1. SnGe2 [P-3m1]: LDA formation energy 0.05 eV atom⁻¹
2. Sn₆SeTe₅ [P2/m]: PET-OMAD-S (machine-learned potential) formation energy -0.32 eV atom⁻¹
3. GeSi₇ [P4̄3m]: AM05+SOC (remark: doubtful: it includes the strain energy of another functional's geometry) formation energy 0.01 eV atom⁻¹
4. NiAgAsCl [R3m]: SevenNet-0 (machine-learned potential) (remark: doubtful: it relaxed to a cell whose proportions differ from the given one's by over 8%) formation energy -0.22 eV atom⁻¹
5. Ga₅P₃As₂ [R3m]: vdW-DF-C09 formation energy -0.35 eV atom⁻¹
6. palladium silicide [P6̄2m]: LDA (remark: doubtful: it includes the strain energy of another functional's geometry) formation energy -0.76 eV atom⁻¹ [observed: formation enthalpy = -240.2 kJ/mol]
7. Cd₂NiZnF₈ [Immm]: PBEsol formation energy -2.04 eV atom⁻¹
8. LiNb [Pmma]: PBEsol formation energy 0.49 eV atom⁻¹